First-principles data

Formula, Symmetry, Theory, Energy of formation [eV per atom]
cubic intermetallic NbCoRuIn, F-43m, r²SCAN, -0.20
Hf3Fe4Ge2Si2, Immm, r²SCAN, -0.52
Sr2Pt3ZnGe4, P-4m2, r²SCAN, -0.76
monoclinic Cs2NiVS4 (cesium nickel vanadium sulfide), C2/c, r2SCAN+rVV10, -1.24
rhombohedral Ca3SnBr8 (calcium tin bromide), R-3m, r2SCAN+rVV10, -1.92
orthorhombic NiPtO4 (nickel platinum oxide), Cmmm, r2SCAN+U, -0.74
tetragonal Ba4AsP2, I-42d, r2SCAN+rVV10, -1.25
monoclinic C6H4CuN2O10, C2/c, r2SCAN+U+rVV10, -0.59
Cu3MgFe4O12, Im-3, r2SCAN+U, -1.27
C34H22F4, P-1, r2SCAN+rVV10, -0.10
tetragonal intermetallic Nb5Rh4Pd, P4/mmm, r²SCAN, -0.42
Ba6Sr8Ir, R-3, r²SCAN, -0.07
monoclinic AuSb (gold antimonide), Cm, r²SCAN, -0.01
triclinic intermetallic MnPd3Au6, P-1, r²SCAN, -0.18
tetragonal CuGaAlO4 (copper gallium aluminum oxide), P4122, r2SCAN+U, -2.21
cubic Tb4Sb3 (terbium antimonide), I-43d, r2SCAN+rVV10, -1.22
rhombohedral Na4ScNp3S8 (sodium scandium neptunium sulfide), R-3m, r²SCAN, -1.94
rhombohedral Zr2AlN (zirconium aluminum nitride), R-3m, r²SCAN, -1.15
orthorhombic YMgInSe3 (yttrium magnesium indium selenide), Cmcm, r2SCAN+rVV10, -1.40
rhombohedral intermetallic CaAg4ZnGa2, R-3m, r²SCAN, -0.12
orthorhombic intermetallic Fe3Co, Cmcm, r²SCAN, -0.12
monoclinic Li2ThGeSe4, P2/m, r²SCAN, -1.30
FrCrN2, Fd-3m, r²SCAN, -0.49
one-dimensional long-period superstructure PdCu3, P4/mmm, r²SCAN, -0.10
La2MgRh4As3, P-4m2, r²SCAN, -1.01
rhombohedral CsK2PuCl6 (cesium potassium plutonium chloride), R3, r2SCAN+rVV10, -2.37
orthorhombic KB3H8, Cmcm, r²SCAN, -0.26
triclinic C36H34N2NiO6, P-1, r2SCAN+rVV10, -0.18
Pr2Nd2NBr2Cl3, C2/m, r2SCAN+rVV10, -2.10
hexagonal intermetallic CaYPt, P-62m, r²SCAN, -0.85
tetragonal intermetallic Cu2ZnAl, P4/mmm, r²SCAN, -0.18
tetragonal Sr2LaCu3O6 (strontium lanthanum copper oxide), P4/mmm, r²SCAN, -2.10